r2SCAN+rVV10 run on methanol on the bare RuAl(110) surface, coverage 1.00 × 10¹⁴ cm⁻², molecular state (remark: this method missed its lab check) finished: adsorption energy (negative if bound) = -0.82 eV
RPA+rSE@PBEsol//r2SCAN+rVV10 run on H2O adsorption on fluorinated monoclinic HfO2(001), bridging F coverage 7.6 nm⁻², coverage 0.95 × 10¹⁴ cm⁻², molecular state (remark: not checked against measurements; one of several forms of this termination; the surface is metastable, as it has a lower form) finished: adsorption energy (negative if bound) = -1.34 eV
r2SCAN+rVV10//rev-vdW-DF2 run on HCl* on NiSi(010) (Ni/Si termination, cell with b < a < c) (remark: the same calculation in rev-vdW-DF2 missed its lab check) finished: adsorption energy (negative if bound) = -0.28 eV
ωB97M-V//r2SCAN+rVV10 run on BEt3 adsorbed on hydroxylated α-Al2O3(0001), with 15.3 bridging OH per nm², coverage 0.73 per nm², intact (remark: not checked against measurements) finished: adsorption energy (negative if bound) = -0.81 eV
HSE06-D3//r2SCAN+rVV10 run on adsorbed NH2 on the Si0.5Ge0.5(100)-2×1 surface with singly H-terminated dimers (one H per dimer atom), coverage 0.82 × 10¹⁴ cm⁻², molecular state (remark: not checked against measurements; one random arrangement of the alloy; a bond of the surface opens) finished: adsorption energy (negative if bound) = -1.93 eV
RPBE//rev-vdW-DF2 run on Al/Ir-terminated IrAl(110) with adsorbed CH2CCHCCH (remark: the same calculation in rev-vdW-DF2 missed its lab check) finished: adsorption energy (negative if bound) = -2.23 eV, formation energy (against CH4(g) and H2(g)) = 7.42 eV
RPBE-D3//r2SCAN+rVV10 run on SiH4 adsorbed on the clean, buckled-dimer Si(100)-p(2×2) surface, coverage 0.85 × 10¹⁴ cm⁻², molecular state (remark: the same calculation in r2SCAN+rVV10 missed its lab check; at best metastable, as a reacted form is lower in r2SCAN+rVV10) finished: adsorption energy (negative if bound) = -0.27 eV
rev-vdW-DF2//r2SCAN+rVV10 run on EtCOOH adsorbed on bare α-MoO3(010), coverage 0.77 × 10¹⁴ cm⁻², molecular state finished: adsorption energy (negative if bound) = -0.43 eV
rev-vdW-DF2//r2SCAN+rVV10 run on SnCl4 on bare TiO2 anatase (101), coverage 0.86 × 10¹⁴ cm⁻², molecular state (remark: not checked against measurements) finished: adsorption energy (negative if bound) = -1.22 eV
RPBE//rev-vdW-DF2 run on cyclic adsorbate cyclo[C(CH2CH3)CH2CH2CHCHCH] on a Ru(10-11) slab (remark: the same calculation in rev-vdW-DF2 missed its lab check) finished: adsorption energy (negative if bound) = -0.80 eV, formation energy (against CH4(g) and H2(g)) = 7.89 eV
rev-vdW-DF2//r2SCAN+rVV10 run on C2H4 adsorbed on amorphous SiO2 with 4.1 OH per nm², coverage 0.69 per nm², intact (remark: the same calculation in r2SCAN+rVV10 missed its lab check; one small patch, and a learned potential made the glass; the surface is metastable, as it has a lower form; at best metastable, as a reacted form is lower in r2SCAN+rVV10) finished: adsorption energy (negative if bound) = -0.38 eV
RPBE run on NH on clean NiAl(110), coverage 1.08 × 10¹⁴ cm⁻², molecular state (remark: the same calculation in r2SCAN+rVV10 missed its lab check) finished: adsorption energy (negative if bound) = -4.29 eV
rev-vdW-DF2 run on cyclo[CH2CH2CH2CHCH] adsorbed on Al-terminated γ-TiAl(110) (remark: this method missed its lab check) finished: adsorption energy (negative if bound) = -0.54 eV, formation energy (against CH4(g) and H2(g)) = 4.27 eV
HSE06-D3//r2SCAN+rVV10 run on ZrCp(NMe2)3 adsorbed on β-Si3N4(0001) with 6.0 F and 6.0 NH per nm², coverage 0.67 × 10¹⁴ cm⁻², molecular state (remark: not checked against measurements) finished: adsorption energy (negative if bound) = -0.77 eV
rev-vdW-DF2 run on benzotriazole adsorbed on Mo(110), with half a layer of O in threefold hollows (2×1), coverage 0.89 × 10¹⁴ cm⁻², molecular state (remark: not checked against measurements) finished: adsorption energy (negative if bound) = -1.99 eV
rev-vdW-DF2 run on MoCl3 adsorbed on the Si-terminated (10-11) surface of hexagonal MoSi2 (remark: this method missed its lab check; the surface itself rearranges; some starts fell apart, so it may be short-lived) finished: adsorption energy (negative if bound) = -3.82 eV, formation energy (against Mo(s), HCl(g) and H2(g)) = -2.73 eV
optB88-vdW//rev-vdW-DF2 run on BH3* on Rh(111) at an acac precoverage of 1.9 nm⁻², 1.57 nm² cell, acac: acetylacetonate (remark: the same calculation in rev-vdW-DF2 missed its lab check on clean surfaces) finished: adsorption energy (negative if bound) = -2.36 eV
rev-vdW-DF2 run on atomic I adsorbed on N-terminated ε-TaN(10-11) (remark: this method missed its lab check) finished: adsorption energy (negative if bound) = -3.80 eV, formation energy (against HI(g) and H2(g)) = -2.68 eV
optB88-vdW//rev-vdW-DF2 run on SiH2Cl2(ads) on NiSi2(111) with Si termination (remark: the same calculation in rev-vdW-DF2 missed its lab check) finished: adsorption energy (negative if bound) = -0.45 eV, formation energy (against HCl(g), SiH4(g) and H2(g)) = -2.09 eV
ωB97M-V//r2SCAN+rVV10 run on InMe3 adsorbed on 4H-SiC(0001), with one OH on each top Si atom, coverage 1.02 × 10¹⁴ cm⁻², molecular state (remark: not checked against measurements; an idealized termination) finished: adsorption energy (negative if bound) = -0.71 eV
rev-vdW-DF2 run on Hf(NMe2)4 adsorbed on bare Ni(111), coverage 1.20 per nm², intact (remark: the same calculation in r2SCAN+rVV10 missed its lab check) finished: adsorption energy (negative if bound) = -2.60 eV
r2SCAN+rVV10//rev-vdW-DF2 run on C2H2(ads) on Si-terminated WSi2(112), tetragonal phase (remark: the same calculation in rev-vdW-DF2 missed its lab check) finished: adsorption energy (negative if bound) = -2.56 eV, formation energy (against CH4(g) and H2(g)) = 2.35 eV
vdW-DF2 run on acetylacetone (enol) adsorbed on bare CoSi2(111), ending in a Si-Co-Si trilayer, coverage 0.91 × 10¹⁴ cm⁻², molecular state (remark: not checked against measurements) finished: adsorption energy (negative if bound) = 0.04 eV
RPBE-D3//r2SCAN+rVV10 run on ClF3 on AlN(0001) where each top Al atom carries either NH2 (three in four) or NH3 (one in four), coverage 1.00 × 10¹⁴ cm⁻², molecular state (remark: not checked against measurements; the slab has an unscreened polarization field; at best metastable, as a reacted form is lower in r2SCAN+rVV10) finished: adsorption energy (negative if bound) = -0.91 eV